DFT results

Hf-V-W compound HfVW in Imma, No. 74 by SevenNet-0 (machine-learned potential) → formation enthalpy -0.18 eV per atom
calcium aluminum tantalum oxide Ca₂AlTaO₆ in P4/mmm, No. 123 by HSE06@PBE → calculated band gap E_g 3.53 eV
titanium aluminum carbide Ti₃AlC in Pm3̄m, No. 221 by MACE-MPA-0 (machine-learned potential) → atomic volume 14.3 Å³ per atom
Al₄P₂AsSb in Pmm2, No. 25, -2% uniaxial strain along [010] by SevenNet-l3i5 (machine-learned potential) → atomic volume 23.4 Å³ per atom
aluminum copper indium oxide AlCu₂InO₄ in P2/m, No. 10 by GGA-PBE → Voigt–Reuss–Hill shear modulus 53.09 GPa, E_VRH 141.5 GPa, Hill-averaged Poisson ratio 0.333, isotropic aggregate V_P 6.118 km/s, speed of sound (shear waves, polycrystal) 3.061 km/s
YScBN₃ in C2/m, No. 12 by optB88-vdW → calculated band gap E_g 0.39 eV
Mg2HfTiO6 in P4/mmm by MACE-MPA-0 (machine-learned potential) → atomic volume 12.6 Å³ per atom
hafnium zirconium nitride HfZr₂N₃ in C2/m, No. 12, C2/m order with 50% unlike pairs by GGA-PBE (remark: doubtful: it includes the strain energy of another functional's geometry) → energy relative to the C2/m ordering with 44% unlike pairs 4.484 meV per atom
TaNbN2 in P4/mmm by HSE06 → calculated band gap E_g 0.00 eV
barium niobium zirconium oxide Ba₂NbZrO₆ in P4/mmm, No. 123, -3% biaxial strain in the (100) plane by SevenNet-0 (machine-learned potential) → strain energy E_s 28.37 meV per atom, average in-plane stress (tensile positive) -10.84 GPa
yttrium aluminum cobalt oxide Y₂AlCoO₆ in P6̄m2, No. 187 by GGA-PBE (remark: not the ground state) → calculated band gap E_g 0.00 eV
In6AlAs7 in I-4m2 by SevenNet-0 (machine-learned potential) → formation enthalpy -0.26 eV per atom
potassium tantalum niobium oxide K₂TaNbO₆ in Pm, No. 6, -2.25% biaxial strain in the (001) plane, other dimensions held by PET-MAD-S 1.6 (machine-learned potential) → strain energy E_s 15.17 meV per atom, average in-plane stress (tensile positive) -9.127 GPa
anatase-type ZrO2 in I41/amd by GGA-PBEsol (remark: doubtful: it includes the strain energy of another functional's geometry) → formation enthalpy -3.47 eV per atom; vs experimental value: ZrO2 (phase not stated): formation enthalpy = -258.2 kcal/mol, or -3.732 eV/atom (298 K)
tungsten titanium selenide WTi₂Se₆ in C2/m, No. 12 by GFN1-xTB (tight binding) (remark: doubtful: it relaxed to a cell whose proportions differ from the given one's by over 8%) → atomic volume 18.7 Å³ per atom
NbNiGe2Si2 in C2, at 5 GPa by GGA-PBEsol → DOS near E_F (about ±0.2 eV) 0.678 states/eV per atom